At the r2SCAN level, an added Co atom in a-Sc2O3 (net charge +1, mean of per-cell minimum-energy sites) (remark: this method missed its lab check; a learned potential made the glass) shows a shortest interatomic distance from Co of 1.93 Å.

At the optB88-vdW//rev-vdW-DF2 level, the surface reaction CH3OH* → CH2OH* + H* on the (211) face of iridium at an initial methylcyclopentadienyl (MeCp) coverage of 1.6 nm⁻² (supercell area of 1.82 nm²) (remark: the same calculation in rev-vdW-DF2 missed its lab check on clean surfaces' barriers) shows a forward activation barrier from the adsorbed reactant of 0.69 eV and an Ea,rev (from separately adsorbed products) of 1.26 eV.

At the r2SCAN+rVV10 level, a Ti adatom on Zn(0001) (remark: this method missed its lab check on barriers; functionals disagree on its spin) shows an Ea for hopping along the fast-diffusion direction of 0.249 eV.

According to r2SCAN+rVV10, a vacuum-separated Hf0.5Zr0.5O2 (211) slab containing 5 cation planes and constructed from the antipolar orthorhombic structure (space group Pbca) (indices for lattice parameters 10.0, 5.2 and 5.1 Å, cation planes alternately Hf and Zr, ε_biaxial = -1.5%, pristine surfaces) (remark: not checked against measurements; the k-mesh can miss a band edge) has an electron affinity (EA) from the bulk conduction band minimum, higher-vacuum-level face of 3.12 eV and an EA (bulk band edge, lower-vacuum-level surface) of 3.06 eV.

According to PBEsol, the band of the bend of CH bonded to two C and two Ru (the 3rd highest in wavenumber of 3 such; 2 modes per cell) at the reacting site after the step RuCp2 → C10H9Ru* + H* (RuCp2 dissociates at a C-H bond of a ring) on pristine Ru(0001) (1.0 nm² surface cell) (remark: such values missed their lab check in r2SCAN+rVV10; the product may have lower forms) has an intensity-weighted average harmonic wavenumber of 712 cm-1.

At the r2SCAN level, B on N's site next to interstitial H in h-BN (P63/mmc) (at the measured lattice, charge +1) shows an average net Bader charge of 2 nitrogen atoms at a distance of 2.8 Å from the defect centre of -2.20 e, an average net Bader charge of 2 boron atoms at a distance of 2.9 Å from the defect centre of 2.23 e, an atoms-in-molecules (AIM) charge of one nitrogen atom 2.9 Å from the defect's center of -2.20 e, an average net Bader charge of 2 nitrogen atoms at a distance of 3.0 Å from the defect centre of -2.17 e, an average net Bader charge of 2 boron atoms at a distance of 3.3 Å from the defect centre of 2.22 e and an atoms-in-molecules (AIM) charge of one boron atom 3.4 Å from the defect's center of 2.22 e.

According to DD-RSH-CAM, Rh on the Ga site in Ga7AlAs8 (F-43m, #216) (alloy with ordered site occupancy, 4a crystallographic site with 4 adjacent arsenic atoms, 2.46 Å away on average) has a lowest stable charge state q of -2 e.

At the HSE06 level, a Se-vacancy complex in cubic diamond (C) (ground-state configuration along the migration path) (remark: depends on the cell's size; a rival form or path lies close; the same calculation in r2SCAN missed its lab check) shows a lowest principal value of the force dipole tensor at defect charge q = 0 (positive when it dilates the crystal) of -20.2 eV, an intermediate principal elastic dipole component, charge 0 (sign convention: positive = expansive) of 31.1 eV and a P1 in the 0 charge state (elastic dipole principal values ordered P1 ≥ P2 ≥ P3, positive for dilatation of the crystal) of 31.1 eV.

At the HSE06 ΔSCF on r2SCAN+rVV10 geometries level, a Cl atom (bonded to Mo; Cl-Mo 2.54 Å) of intact adsorbed MoO2Cl2 on AlN(10-10) with one NH2 adsorbed at each top-layer Al site and one H at each top-layer N site (adsorbate coverage of 1.08 per nm²) (remark: its lab check passed, but had no case like this) shows a Cl 2p3/2 binding energy (referenced to the vacuum level of the adsorbate-free surface, calibrated to one measured line) of 202.04 eV.

At the r2SCAN on r2SCAN+rVV10 geometries level, HfS2 (P-3m1) with Br on 1.04% of the S sites (3.1×10²⁰ cm⁻³) (bulk layered crystal, periodic array of neutral dopants, at the undoped r2SCAN+rVV10 lattice) (remark: not checked against measurements) shows a Δ(EF − E_CBM) on switching on spin-orbit coupling for the pristine host in the rigid-band approximation (RBA) at the same n-type carrier density of 0.000 eV.

At the RPBE ΔSCF on r2SCAN+rVV10 geometries level, an N atom (bonded to H, C and Si, and to Si of the surface) of intact adsorbed SiH2(NHtBu)2 on bare C54-phase TiSi2(001) (adsorbate coverage of 0.64 per nm²) (remark: its lab check passed, but had no case like this; the thin slab distorts; the surface is metastable, as it has a lower form; at best metastable, as a reacted form is lower) shows a N 1s binding energy (referenced to the Fermi level, calibrated to one measured line) of 399.12 eV.

According to PBEsol on rescaled r2SCAN geometries, an excess oxygen atom in a-NbN (single-cell value, strongest binding site, Nb neighbor distances 2.09/2.15/2.25/2.39 Å, w/o ZPE) (remark: not checked against measurements; a most stable site has a host atom moved to another place, and a lower one may have been missed; a learned potential made the glass) has a solution energy per atom at the energetically most favourable site, relative to spin-triplet O2(g) of -3.74 eV.